DFT results

According to PBEsol on HSE06 geometries, a substitutional Ag impurity at the Si site in 4H-silicon carbide (4H, q=+1, S=1, Si (h), ≈C1 symmetry) has a sum of Ag atomic spin populations of 0.30 electrons, a sum of C atomic spin populations of 1.51 electrons and a sum of Si atomic spin populations of 0.19 electrons.

At the r2SCAN on HSE06 geometries level, a substitutional Ag impurity at the Zn site next to a substitutional In impurity at the Zn site in zinc oxide (spin-1/2 center with charge +1 and roughly C1 symmetry) shows a sum of Ag atomic spin populations of 0.37 electrons, a sum of In atomic spin populations of 0.00 electrons, a sum of O atomic spin populations of 0.58 electrons and a sum of Zn atomic spin populations of 0.05 electrons.

According to DFT-HSE06, an Ag interstitial defect in β-silicon nitride [P6₃/m] (roughly C_3h geometry, net charge 0, spin-1/2 state) has a sum of Ag atomic spin populations of 0.43 electrons, a sum of N atomic spin populations of 0.46 electrons and a sum of Si atomic spin populations of 0.11 electrons.